Simulation summary

DFT (PBEsol) run on VMoSb4 (vanadium molybdenum antimonide) (Cm, no. 8), Nb dopant on a Mo site (Nb(Mo)), 1 out of 6 finished: substitution energy = -0.83 eV
PET-MAD-S 1.6 (machine-learned potential) run on Sn5GeN8 (R-3m, no. 166) finished: G_Hill = 106.7 GPa, isotropic Young's modulus in the Voigt–Reuss–Hill (VRH) scheme = 269.3 GPa, maximum zone-centre vibrational frequency of the computational cell = 773.9 1/cm, enthalpy of mixing ΔH_mix from the Fd-3m end members Ge3N4 and Sn3N4 = 37.26 meV atom⁻¹, Poisson's ratio (Voigt–Reuss–Hill average) = 0.262, theoretical Vickers hardness (H_v, empirical model) = 16.11 GPa
DFT (PBEsol) run on CrAuF6 (chromium gold fluoride) (R-3, no. 148), neutral Au monovacancy (V(Au)), 32-atom host supercell, chemical potentials taken from the elemental phases finished: defect formation energy = -0.32 eV
OFR2 run on intermetallic Sr6Zn5Al(0 1 0) surface (Cmmm, no. 65), 16.2-Å-thick slab (remark: doubtful: it includes the strain energy of another functional's geometry) finished: specific surface energy = 0.58 J m⁻²
DFT (r2SCAN) run on intermetallic MgY2Au (P4/mmm, no. 123) finished: E_f = -0.53 eV per atom
SOGGA11 run on PdRhSe3 (palladium rhodium selenide) (R-3, no. 148), neutral He interstitial defect (He(i)), periodic cell with 30 atoms finished: near-Fermi-level density of states (DOS, window half-width ≈ 0.4 eV) = 0.553 states/eV per atom
r²SCAN+rVV10 run on MgAu5As (P4/mmm), Ag substituting for Au (10-fold site), 1 in 20 finished: near-Fermi-level density of states (DOS, window half-width ≈ 0.4 eV) = 0.342 states/eV per atom
HISS run on SrAg2Zn2 (P4/nmm), (100) surface, 4.5 Å film (remark: doubtful) finished: work function φ = 3.41 eV
hybrid DFT (HSE06) run on intermetallic Pt4NiCuAl9 (P1, no. 1), neutral Pt monovacancy (V(Pt)) (site 4 of 4), periodic cell with 45 atoms finished: near-Fermi-level density of states (DOS, window half-width ≈ 0.4 eV) = 0.344 states/eV per atom
hybrid DFT (HSE06) run on L12 PtCu3, Ru dopant on a Pt site (Ru(Pt)), 1 out of 8 (remark: doubtful: it includes the strain energy of another functional's geometry) finished: substitution energy = 2.19 eV
PBE0 run on Zn3Mo2O9 (zinc molybdenum oxide) (P2_1/m, no. 11), Re dopant on a Zn site (Re(Zn)) (site 3 of 3), 1 out of 6 finished: calculated largest energy gap near the Fermi level = 2.488 eV, calculated energy separation between the highest filled and lowest empty states = 2.077 eV, net spin magnetization integrated over the cell = 1 μB, highest spin moment of any atom = 0.605 μB
DFT (PBEsol) run on Ba2Mg4AgAuSi2 (Amm2, no. 38) finished: near-Fermi-level density of states (DOS, window half-width ≈ 0.4 eV) = 0.433 states/eV per atom, enthalpy of mixing ΔH_mix from the I4mm end members BaMg2AuSi and BaMg2AgSi = -0.185 meV atom⁻¹
DFT (LDA) run on SrRh2As2 (strontium rhodium arsenide) (I4/mmm, no. 139), (1 0 0) surface plane, 6.0-Å-thick slab finished: near-Fermi-level density of states (DOS, window half-width ≈ 0.2 eV) = 0.702 states/eV per atom
DFT (LDA) run on In5GaP4As2 (Cm) (remark: doubtful: it includes the strain energy of another functional's geometry) finished: E_f = -0.23 eV per atom
hybrid DFT (HSE06) run on intermetallic CrPd3Au2 (P2/m, no. 10), Fe dopant on a Cr site (Fe(Cr)), 1 out of 4 (remark: doubtful: it includes the strain energy of another functional's geometry) finished: substitution energy = -0.13 eV
MS0 run on MgZr4Se8 (magnesium zirconium selenide) (C2/m, no. 12), I dopant on a Se site (I(Se)) (site 1 of 3), 1 out of 16 finished: near-Fermi-level density of states (DOS, window half-width ≈ 0.4 eV) = 0.384 states/eV per atom